Calculated properties

1. rhombohedral germanium telluride, Sb-for-Te substitution, 1-in-16 replacement: DFT-PBEsol energy of substitution 0.6 eV